{"formula": "NbMo₂TiN₄", "sg": "P2/m, #10", "case": "W(Mo) (site 2 of 2), with 12.5% tungsten", "xc": "r²SCAN", "average DOS within approximately ±0.4 eV of the Fermi level [states/eV per atom]": 0.326}
{"formula": "HfS₂", "case": "2D sheet", "xc": "HSEsol", "EA [eV]": 5.00}
{"formula": "Nb₂CN", "sg": "P6̄m2, #187", "xc": "LDA", "average DOS within approximately ±0.4 eV of the Fermi level [states/eV per atom]": 0.486}
{"formula": "ordered Mg₀.₅Zn₀.₅O", "sg": "R3̄m, #166", "xc": "HSE06", "calculated maximum bandgap in the neighbourhood of the Fermi energy [eV]": 4.077, "calculated energy separation between the highest filled and lowest empty states [eV]": 4.077, "measured": "Mg0.5Zn0.5O (alloy): band gap = 4.5 eV (film)"}
{"formula": "orthorhombic PdSn (010)", "case": "5.9 Å thick film", "xc": "PBEsol", "specific surface energy [J m-2]": 1.21}
{"formula": "Ga₂Se₃", "case": "thin (010)-oriented layer, ≈12 Å thick, Se → Te substitution at the outermost Se sites", "xc": "WC", "valence band maximum below the vacuum level [eV]": 4.98}
{"formula": "WMoSSe3", "sg": "P3m1", "case": "P substituting for Se (site 3 of 3), under -2% of biaxial strain in the (0001) plane, 1 in 12", "xc": "r2SCAN+rVV10", "remark": "doubtful: it includes the strain energy of another functional's geometry", "ΔE_sub [eV]": 1.34}
{"formula": "ordered In₀.₅Ga₀.₅Se₀.₅Te₀.₅", "sg": "R3m, #160", "xc": "LDA", "cell volume per atom [Å³ per atom]": 28.5}
{"formula": "PdTe₂", "sg": "Pa3̄, #205", "case": "Co(Pd), site fraction 1/8", "xc": "WC", "remark": "doubtful: it includes the strain energy of another functional's geometry", "ΔE_sub [eV]": 0.65}
{"formula": "PtNiSi₂", "sg": "Pmn2₁, #31", "xc": "LDA", "remark": "doubtful: it includes the strain energy of another functional's geometry", "ΔHf [eV/atom]": -0.62}
{"formula": "C15 ZrFe2", "sg": "Fd-3m", "case": "Pt substituting for Fe, 1 in 16", "xc": "BLYP", "average DOS within approximately ±0.4 eV of the Fermi level [states/eV per atom]": 0.968, "near-EF spin polarization [%]": -20.31, "total magnetization of the cell [μB]": 22.5, "largest local spin magnetic moment μ_spin [μB]": 1.729}
{"formula": "Ge3SiO8", "sg": "C2", "case": "neutral Ge vacancy (site 2 of 2), 24-atom cell", "xc": "HSE06", "calculated energy separation between the highest filled and lowest empty states [eV]": 2.574, "total magnetization of the cell [μB]": 4, "largest local spin magnetic moment μ_spin [μB]": 0.859}